1. monoclinic C1 N1 Ta1 W1 [Cm]: rev-vdW-DF2 density of states at the Fermi level 0.088 states/eV per atom
2. orthorhombic Ba1 O6 Sn1 Sr1 Ti1 [Pmmm], (100) in-plane biaxial strain of +2.4%: PET-MAD-S 1.6 (machine-learned potential) atomic volume 13.5 Å³/atom
3. trigonal Nb1 S2 Se2 Ta1 [P3m1]: vdW-DF2 near-Fermi-level density of states (DOS, window half-width ≈ 0.2 eV) 0.880 states/eV per atom
4. cubic Nd1 O1 [Fm-3m]: DFT-PBE magnetization M 1.82 μ_B/atom
5. Pb3NiRhO6 [R-3c]: PBE+U atomic volume 14.5 Å³/atom
6. trigonal Ge11 Si1 [P3m1], uniaxially strained by -1.5% along [11-20]: DFT-r2SCAN calculated E_gap 0.00 eV
7. WP [P-6m2]: DFT-r2SCAN near-Fermi-level density of states (DOS, window half-width ≈ 0.2 eV) 0.360 states/eV per atom, mean carrier speed at the Fermi energy 7.053 10⁵ m/s, isotropically averaged Drude plasma energy 6.000 eV, in-plane Drude plasma frequency 5.619 eV, intraband plasma energy for polarisation parallel to the c axis 6.698 eV, ρ × λ (directional average) 10.60 10⁻¹⁶ Ω m²
8. sulvanite Cu3NbSe4: PBE+D3(BJ)-ATM (remark: without LO-TO splitting) top zone-centre optical mode 310 cm-1
9. In2 Se1 Te1, free-standing 2D crystal: GLLB-SC hole eff. mass (directional harmonic avg.) 0.252 m0
10. CsRbI8 [Pc], +2% biaxial strain in the (001) plane, other dimensions held: revPBE+D3(BJ) calculated E_gap 1.72 eV
11. In3AlO6 [R3], +2.4% biaxial strain in the (0001) plane: DFT-PBE effective mass of electrons 0.17 m0
12. cubic Al1 Cu1 [Pm-3m]: DFT-r2SCAN (remark: without LO-TO splitting) top zone-centre optical mode 265 cm-1